Computed values

With HSE06, we obtain for an AsGaIn≡As• centre near the interface of Al₂O₃ on As-terminated In₀.₅Ga₀.₅As(001) (1.4 Å into the In0.5Ga0.5As from interface 2, the lower As-terminated (001) face of In0.5Ga0.5As against Al2O3, total charge +1, reaction: As-H + H in a bond of the channel → bare As + H2) (remark: one path at one site in one model; the bonds that change differ from those named; an end point may not be fully relaxed; more than one step, with one saddle converged; the path dips below its end; the products have a lower arrangement; not checked against measurements) a back-reaction barrier, E_b,rev of 1.08 eV.

Calculations on the transition state of the gas-phase reaction HF + cyclo[OSiH2OSiH2OSiH2] → HOSiH2OSiH2OSiH2F (singlet path; second reactant: a molecular model of a siloxane ring of three Si; surface modeled: silica) with ωB97X-D3(BJ) yield an absolute value of the imaginary frequency of 601 cm⁻¹ and a Hirshfeld partial charge summed over the first reactant's atoms of -0.06 e.

Calculations on the O-Si pair (O_N–Si_N) in β-Si₃N₄ (in its lowest form at each charge) with DD-r²SCAN (remark: not checked against measurements) yield a relaxation volume of the defect with charge -2, electron chemical potential at the VBM of 16.5 Å3, a ΔV_rel (q = -2, E_F = E_C) of 12.0 Å3, a dΔE_f/dε for (001) in-plane biaxial strain (positive in tension), q = -2, ε_F = 0 at the VBM of -419 meV/%, a strain derivative of the defect formation energy for uniaxial stress along [100] (tensile strain positive), charge state -2, E_F at the VBM, minimum over defect orientations of -185 meV/% and a strain coefficient of the formation energy (tension positive) for uniaxial loading along [100] with free lateral relaxation, most positive over orientations, charge -2, Fermi level at E_V of -62 meV/%.

Calculations on the Ia-3 phase of In₂O₃ with yttrium incorporated at 3.12% of its indium sites (9.5×10²⁰ dopants per cm³) (periodic array of neutral dopants, site beside 6 O, at the undoped r2SCAN lattice, site symmetry 2, no spin-orbit coupling) with HSE06 on r²SCAN geometries (remark: not checked against measurements) yield a computed energy gap of the pure host crystal of 2.587 eV.

With transition-state theory on RPBE//r²SCAN+rVV10, we obtain for the etch step (*Si)2(*SiF)SiF + HF(g) → (*Si)(*SiF)SiF2 + *SiH (HF breaking the Si-Si back bond; doped with P; P in place of a subsurface Si, two bonds from the site) on Si(100)-(2×1):F with one F per dimer atom (1.18 nm² cell) (remark: r2SCAN+rVV10 missed its lab check on barriers; a state is metallic, and so sensitive to the k-mesh; for very heavy doping, and the dopant's effect is uncertain by about 0.1 eV) a log10 of the elementary-step rate per free surface site in s⁻¹ from the gas at p = 1 Torr and T = 25 °C of -22.6, a log10 of the elementary-step rate per free surface site in s⁻¹ from the gas at p = 1 Torr and T = 250 °C of -11.6 and a log10 of the elementary-step rate per free surface site in s⁻¹ from the gas at p = 1 Torr and T = 600 °C of -5.6.

Calculations on the reaction O-H* + HfCpCl3 → O-Hf(C5H5)Cl2* + HCl (HfCpCl3 = trichloro(cyclopentadienyl)hafnium) on amorphous Ta₂O₅ surface bearing 4.7 OH groups per nm² (1.27 nm² cell, gas at 10 Pa) with transition-state theory on r²SCAN+rVV10 (remark: this method missed its lab check on sticking probabilities; includes a surface proton's move; one patch of a glass that a learned potential made; other bonds change too; the slab has a lower form; with estimated vibrations) yield a log10 of net reaction events per site per second at 150 °C, disregarding competing reactions of 2.2, a log10 of net reaction events per site per second at 250 °C, disregarding competing reactions of 3.9, a log10 of net reaction events per site per second at 350 °C, disregarding competing reactions of 4.0 and a log10 of net reaction events per site per second at 450 °C, disregarding competing reactions of 4.0.

With rev-vdW-DF2, we obtain for the reaction CoCl* → Co* + Cl* on Co/Si-terminated CoSi(100) precovered with 15.4 Si per nm² (1.17 nm² cell) (remark: the surface itself rearranges; the layer rearranges into a higher form than its reference, and a lower one may exist) a length of the breaking Co-Cl bond in the transition state of 2.86 angstrom, a magnitude of the TS imaginary frequency with the slab atoms held fixed of 47 cm⁻¹, a Bader charge on the adsorbate in the transition state (net) of -1.26 e and a ZPE correction to E_a,fwd of -0.01 eV.

Calculations on the surface reaction SiIN(C(CH₃)(NCH(CH₃)₂))(CH(CH₃)₂)(ads) → SiN(C(CH₃)(NCH(CH₃)₂))(CH(CH₃)₂)(ads) + I(ads) on δ-Ni₂Si(100) with Ni termination (lattice parameters b < a < c) with RPBE//rev-vdW-DF2 (remark: not checked against measurements; the surface itself rearranges) yield a reaction energy relative to isolated adsorbed species, without coadsorbate interactions of -1.01 eV.

With RPBE//rev-vdW-DF2, we obtain for the reaction Ir(Me-amd)(CO)2* → Ir(Me-amd)(CO)* + CO* on Ir(111) (Me-amd: N,N'-dimethylacetamidinate) (remark: this method puts whole depositions too far uphill) a reaction energy relative to isolated adsorbed species, without coadsorbate interactions of 0.11 eV.

With scalar-relativistic PBE0, we obtain for a free pair of neutral selenium and antimony atoms (lowest electronic state found, spin-unrestricted) (remark: unlike r2SCAN's) a net unpaired electron count at an internuclear distance of 0.45 Å of 3, a net unpaired electron count at an internuclear distance of 0.6 Å of 1 and a net unpaired electron count at an internuclear distance of 0.7 Å of 1.

Calculations on the gas-phase reaction SnMeF3 → SnF3 + Me with ωB97M-V//PBE0-D3(BJ) yield a bond dissociation enthalpy at 298 K of 300.0 kJ mol⁻¹, a reaction free energy at 298 K and 1 bar of 255 kJ mol⁻¹, a reaction free energy at 500 K and 1 bar of 222 kJ mol⁻¹ and a reaction free energy at 700 K and 1 bar of 190 kJ mol⁻¹.

Calculations on the reaction SiCl4 → SiCl3* + Cl* on dried amorphous SiO₂ with 1.4 × 10¹⁴ free OH/cm² and strained, exposed surface Si (1.45 nm² cell) with r²SCAN+rVV10 (remark: one patch of a glass that a learned potential made; the slab has a lower form) yield a d_TS(Cl–Si) of the bond formed in the reaction of 2.42 angstrom, a d_TS(Si–O) of the bond formed in the reaction of 2.16 angstrom, a Si–O separation at the saddle point for the bond that breaks of 1.92 angstrom and a minimum possible magnitude of the transition state's imaginary frequency of 143 cm⁻¹.